At the ωB97X-D3(BJ) level, the reactant complex of the gas-phase silylation ReCl5 + SiHCl3 → Re(SiCl3)Cl4 + HCl (triplet) shows a d(Re–Cl) for the bond broken by the reaction of 2.30 angstrom, a Mayer bond order of the reaction's scissile Re–Cl bond of 1.02, a d(H–Si) for the bond broken by the reaction of 1.46 angstrom, a Mayer bond order of the reaction's scissile H–Si bond of 0.94, a rhenium–silicon distance for the bond that the reaction forms of 4.81 angstrom and a Mayer bond index of the Re-Si bond that the reaction creates of 0.00.